Simulation summary

formula, space group, method, volume [Å³ per atom]
SnGeVO6, P42nm, r2SCAN+U, 10.4
AgRhS2, R-3m, r2SCAN, 19.3